1. monoclinic potassium bismuth indium sulfide K3Bi2InS6 (C2/m): r2SCAN+rVV10 atomic volume 25.8 Å3/atom
2. NaAg2RhF6 (R-3): r2SCAN meta-GGA atomic volume 13.4 Å3/atom
3. tetragonal Ti-Mo-Ga compound Ti4MoGa3 (I4/mmm): r2SCAN meta-GGA atomic volume 15.6 Å3/atom
4. orthorhombic lanthanum cobalt arsenide LaCoAs2 (Cmmm): r2SCAN meta-GGA atomic volume 20.6 Å3/atom
5. K3VBr6 (R-3c): r2SCAN+U+rVV10 atomic volume 31.9 Å3/atom
6. monoclinic ThIBr (P2_1/m): r2SCAN+rVV10 atomic volume 33.0 Å3/atom
7. trigonal strontium calcium nickel fluoride SrCaNiF6 (P-31c): r2SCAN+U atomic volume 15.3 Å3/atom
8. Mg2AlSi (P21/m): r2SCAN meta-GGA atomic volume 19.0 Å3/atom
9. monoclinic lithium rhodium neptunium sulfide Li3Rh2NpS6 (C2/m): r2SCAN meta-GGA atomic volume 17.0 Å3/atom
10. KHS3 (P21): r2SCAN meta-GGA atomic volume 23.1 Å3/atom
11. orthorhombic Ti-V-Pt compound Ti2VPt (Ama2): r2SCAN meta-GGA atomic volume 15.2 Å3/atom
12. orthorhombic Ca2AgO2(AsO4) (Cmc2_1): r2SCAN meta-GGA atomic volume 14.5 Å3/atom
13. trigonal francium lanthanum niobium oxide Fr3LaNb2O8 (P-3m1): r2SCAN meta-GGA atomic volume 22.5 Å3/atom
14. monoclinic iron aluminum oxide Fe9Al15O32 (C2): r2SCAN+U atomic volume 9.8 Å3/atom
15. monoclinic barium bismuth oxide Ba2BiO4 (C2): r2SCAN meta-GGA atomic volume 18.5 Å3/atom
16. orthorhombic rubidium mercury scandium telluride RbHgScTe3 (Cmcm): r2SCAN+rVV10 atomic volume 33.0 Å3/atom
17. hexagonal calcium zinc gallium germanide Ca3ZnGa3Ge2 (P-62m): r2SCAN meta-GGA atomic volume 20.8 Å3/atom
18. orthorhombic lanthanum rhodium germanide La3Rh6Ge5 (Pmmn): r2SCAN meta-GGA atomic volume 19.0 Å3/atom
19. HfTiTe4 (P2/m): r2SCAN+rVV10 atomic volume 29.1 Å3/atom
20. orthorhombic hafnium iron boride Hf3FeB7 (Cmcm): r2SCAN meta-GGA atomic volume 9.7 Å3/atom
21. rhombohedral RaPH (R3m): r2SCAN+rVV10 atomic volume 26.7 Å3/atom
22. monoclinic scandium molybdenum cobalt carbide Sc2Mo4Co3C3 (C2/c): r2SCAN meta-GGA atomic volume 13.1 Å3/atom
23. orthorhombic Ba-In-Bi compound Ba5In2Bi6 (Pbam): r2SCAN+rVV10 atomic volume 39.9 Å3/atom
24. monoclinic Ba6RhS2I3 (C2/m): r2SCAN+rVV10 atomic volume 38.0 Å3/atom
25. orthorhombic yttrium scandium selenide YScSe3 (Pnma): r2SCAN meta-GGA atomic volume 24.3 Å3/atom
26. hexagonal strontium rhodium arsenide Sr2Rh12As7 (P-6): r2SCAN meta-GGA atomic volume 16.1 Å3/atom
27. orthorhombic lead nickel neptunium oxide Pb2NiNpO8 (Cmmm): r2SCAN+U atomic volume 13.4 Å3/atom
28. tetragonal Mg-Hf-Pt compound MgHfPt (P4/nmm): r2SCAN meta-GGA atomic volume 18.8 Å3/atom
29. orthorhombic lanthanum copper silicide La2CuSi3 (Imm2): r2SCAN meta-GGA atomic volume 21.3 Å3/atom
30. SrMg6Sn2 (P4/mmm): r2SCAN meta-GGA atomic volume 25.8 Å3/atom
31. monoclinic sodium silver zirconium selenide Na3AgZr2Se6 (C2/m): r2SCAN meta-GGA atomic volume 23.6 Å3/atom
32. CaGeSi (R-3m): r2SCAN meta-GGA atomic volume 22.4 Å3/atom